At the r²SCAN+rVV10 level, the band of the rock of CH3 bonded to N (mixed with the rock of CH3 bonded to C; the lower in wavenumber of 2 such; 4 modes per cell) at the reacting site before the step O-H* + O-Hf(NEtMe)3* → (O)2Hf(NEtMe)2* + HNEtMe (earlier: Hf(NEtMe)4 binds at O-H and loses NEtMe as HNEtMe) on amorphous SiO2 with a surface OH density of 4.1 nm⁻² (1.5 nm² cell) (remark: one small patch, and a learned potential made the glass) shows a contribution of the assigned motion to the band of 53 %.
According to r²SCAN+rVV10, the band of the umbrella of CH3 bonded to C (mixed with the wag of CH2 bonded to C and N; 6 modes per cell) at the reacting site after the step Hf(NEtMe)4 → Hf(NEtMe)3* + NEtMe* on clean β-Si3N4(0001) slab (1.5 nm² cell) (remark: the product may have lower forms) has a contribution of the assigned motion to the band of 56 %.
At the r²SCAN+rVV10 level, the band of the bend of SiH bonded to B and two Si (mixed with the rock of BH2 bonded to Ge and Si; one mode per cell) at the reacting site after the step BH3(g) → BH2* + H* (at the two atoms of one dimer (bare Si and bare Ge)) on otherwise H-covered Si(001)-2×1 (2.4 nm² cell) (remark: the product may have lower forms) shows a contribution of the assigned motion to the band of 68 %.
At the r²SCAN+rVV10 level, the band of the skeletal bend at C bonded to Mo and O (mixed with the skeletal bend at Mo bonded to five C and O; the 2nd highest in wavenumber of 3 such; one mode per cell) at the reacting site after the step Mo(CO)6 → Mo(CO)5* + CO on hydroxylated monoclinic HfO2(-111), with 2.3 terminal OH and 2.3 bridging OH per nm² (1.3 nm² cell) (remark: the product may have lower forms) shows a contribution of the assigned motion to the band of 40 %.
At the r²SCAN+rVV10 level, the band of the Si-O stretch of O bonded to three Al and Si (mixed with the skeletal bend at Al bonded to six O; symmetric Al-O stretch of O bonded to three Al and Si; one mode per cell) at the reacting site after the step SiMe3(NMe2) → SiMe3* + NMe2* on bare α-Al2O3(0001) (1.4 nm² cell) (remark: the product may have lower forms; less sure, as it couples to atoms that were held) shows a contribution of the assigned motion to the band of 32 %.